DFT results

With HSE06, we obtain for an O vacancy with added F near the interface of amorphous SiO2 on amorphous InGaZnO4 (0.3 Å into the amorphous SiO2 from interface 1) (remark: one site in one model) a net spin polarization N↑ − N↓ in charge state +1 of 0.00 Bohr magnetons, a nearest-neighbor distance of the F atom, to Si, charge state +1 of 1.652 angstrom and a Q(F) from IAO analysis, charge state +1 of -0.54 e.

With HSE06, we obtain for O vacancy decorated with 2 H atoms near the amorphous Al2O3/amorphous InGaZnO4 interface (0.4 angstroms inside the Al2O3 (amorphous) from interface 2) (remark: one site in one model) a net spin polarization N↑ − N↓ in charge state +2 of 0.00 Bohr magnetons.

Calculations on Pd interstitial inside the layer of free-standing monolayer 2H-WSe2 with HSE06 (remark: the same atoms are lower as another defect; such sites, shapes and spins missed their lab check) yield a net spin polarization N_↑ − N_↓ in the +2 charge state of 0.0 Bohr magnetons, a dNN(Pd–Se), q = +2 of 2.38 angstrom, a Bader charge of the Pd atom in charge state +2 of -0.19 e, a net spin polarization N_↑ − N_↓ in the +1 charge state of 1 Bohr magnetons, a dNN(Pd–Se), q = +1 of 2.38 angstrom and a Bader charge of the Pd atom in charge state +1 of -0.17 e.

With HSE06, we obtain for V_O near the nitrided SiO2/polar-face 4H-SiC interface (in amorphous SiO2, 0.9 Å from interface 1 (nitrided SiO2 on Si-face 4H-SiC(0001)), site bonded to 2 Si) (remark: one site in one model) a net spin polarization N↑ − N↓ in charge state 0 of 0.00 Bohr magnetons and a smallest Si-Si interatomic distance across the vacant site (charge state 0) of 2.45 angstrom.

Calculations on a Si dangling bond (backed by two O and one Si) with added O near the interface of SiO2 on Si(110) (1.4 angstroms inside the SiO2 (amorphous) from interface 1) with HSE06 (remark: one site in one model; the passivant also bonds to other atoms) yield a net spin polarization N↑ − N↓ in charge state -1 of 0.00 Bohr magnetons, a nearest-neighbor distance of the O atom, to Si, charge state -1 of 1.596 angstrom and a Q(O) from IAO analysis, charge state -1 of -0.92 e.